DFT results

compound, space group, theory, remark, highest optical phonon frequency at Γ [cm-1]
BaEuSi₄, P3̄m1, GGA-PBE, without LO-TO splitting, 407